InAlO₃ (R3c, #161)
functional: LDA
lattice constant a: 5.099 Å
lattice constant c: 13.19 Å

Ti3WTe6S2, sheet
functional: r²SCAN
density of states within about 0.4 eV of the Fermi level: 0.515 states/eV per atom
spin polarisation near the Fermi level: -1.28 %
largest spin moment on one atom: 0.568 μB

rutile-type ZrO₂ (0 0 1), 9.7 Å thin film
functional: RPBE
electron affinity: 2.00 eV
lab value: ZrO2 (phase not stated): electron affinity 2.07 eV

fcc La (Fm3̄m, #225)
functional: GGA-PBE
density of states within about 0.4 eV of the Fermi level: 1.449 states/eV per atom

InAuSn8 (C222)
functional: SevenNet-0 (machine-learned potential)
remark: doubtful: it relaxed to a cell whose proportions differ from the given one's by over 8%
highest zone-centre vibration of the computed cell: 111.7 cm⁻¹

tetragonal LaC2 (I4/mmm), (100) surface, 3.9 Å film
functional: GGA-PBEsol
density of states within about 0.2 eV of the Fermi level: 0.334 states/eV per atom

ZrTi₂NbN₄ (R3m, #160)
functional: GGA-PBEsol
volume: 10.2 Å³/atom

Sb2Se2Te (R3m), sheet, 1 layer
functional: GGA-PBE
remark: doubtful
ionization potential: 5.49 eV

Ga₂Al₃NP₄ (0 1 0) (Cm, #8), 3.7 Å thin film
functional: HSE06@PBE
ionization potential: 6.36 eV

PtPdTe4 (P21/c), (001) surface, 10.0 Å film
functional: GGA-PBEsol
surface energy: 0.44 J/m2

ordered YAl₀.₅In₀.₅N₂ (R3m, #160), neutral Al-on-In antisite defect (Al(In)), 32-site supercell, all Δμ = 0 relative to the elemental phases
functional: PET-OMAD-S (machine-learned potential)
formation energy: -2.15 eV

Y₂Re₄Si₂BC (C2/m, #12)
functional: RPBE
formation energy: -0.47 eV/atom

TaNb₂CN₂ (P6̄m2, #187), Mo replacing Nb (Mo(Nb)), site fraction 1/8
functional: SevenNet-l3i5 (machine-learned potential)
substitution energy: 0.90 eV

Sc₂InN₃ (P3̄m1, #164), Zn replacing In (Zn(In)), +3% biaxial strain in the (0001) plane (cubic {111}), 1 in 4 substituted
functional: PET-OMat-S (machine-learned potential)
substitution energy: 0.69 eV

HfSn₂GeO₈ (Cmm2, #35), neutral vacant Sn site (Vac(Sn)) (site 2 of 2), 24-atom supercell
functional: LDA
mean outward shift of the defect site's first shell of neighbours: 0.151 Å
largest shift of a host atom: 0.374 Å

ordered Rb₃P₀.₅As₀.₅ (P6̄m2, #187), neutral vacant Rb site (Vac(Rb)) (next to 3 As, 1 P and 7 Rb), 24-atom supercell
functional: GGA-PBE
density of states within about 0.4 eV of the Fermi level: 0.367 states/eV per atom

L10 PtPd (P4/mmm), (101) surface, 13.5 Å film
functional: GGA-PBE
remark: doubtful: it includes the strain energy of another functional's geometry
surface energy: 1.35 J/m2

NaSbSeTe (R3m)
functional: HSE06@PBE
calculated smallest direct gap: 1.718 eV

In3PAs2 (Pmm2), Se substituting for P, 1 in 4
functional: GGA-PBEsol
remark: doubtful
substitution energy: -0.14 eV

ordered Mg₀.₂₅Cd₀.₇₅S₀.₅Se₀.₅ (0 1 0) (Cm, #8), 6.3 Å thin film
functional: GGA-PBEsol
mean distance to the nearest neighbour: 2.481 Å
distance between the film's outermost nuclei: 4.683 Å
shortest distance between two atoms: 2.388 Å

Pd₂Co₃NiO₆ (1 0 0) (C2/m, #12), 14.2 Å thin film
functional: GGA-PBE
work function: 5.01 eV

GaAl₂P₂N (1 0 0) (Imm2, #44), 3.6 Å thin film
functional: PET-OMAD-S (machine-learned potential)
surface energy: 0.82 J/m2

MgCdHg2Te4 (Pmm2)
functional: GGA-PBE
volume: 36.1 Å³/atom

BeZn2S3 (P3m1), (11-20) surface, 3.7 Å film
functional: PET-MAD-S 1.6 (machine-learned potential)
surface energy: 0.41 J/m2

TaGeSi (0 1 0) (Fdd2, #43), 8.7 Å thin film
functional: LDA
work function: 4.61 eV

Ba₄TiFeTa₂O₁₂ (I4/mmm, #139)
functional: r²SCAN
density of states within about 0.4 eV of the Fermi level: 0.160 states/eV per atom
spin polarisation near the Fermi level: -84.98 %
largest spin moment on one atom: 3.843 μB
energy of mixing from Ba2FeTaO6 and Ba2TiTaO6 in the P4/mmm structure: -34.60 meV/atom

WSi₂, slab model of the (110) surface, approximately 11 Å thick, with Ta on the outermost W sites
functional: GGA-PBE
work function: 3.78 eV

Bi2Te3 (R-3m), sheet, 2 layers
functional: LDA
calculated smallest direct gap: 0.578 eV
lab value: bulk Bi2Te3 (R-3m): smallest direct gap 0.18 eV

Ga₅AlP₂As₄ (Pm, #6)
functional: GFN1-xTB (tight binding)
bulk modulus: 60 GPa

ScAlInGaO₆ (R3, #146)
functional: GGA-PBE
electron effective mass: 0.33 m_e

Mg₂AsI (P3m1, #156)
functional: LDA
calculated smallest direct gap: 1.471 eV

ordered SrZr₀.₅Ti₀.₅O₃ (1 0 0) (I4/m, #87), 5.7 Å thin film
functional: GGA-PBEsol
electron affinity: 1.57 eV